In the lab, unstrained AlN (zincblende, F-43m) shows a band gap of 5.4 eV (298 K). With PBE0, we obtain for cubic zinc blende aluminium nitride (lattice fixed to that of GaN) a computed band gap of 5.20 eV.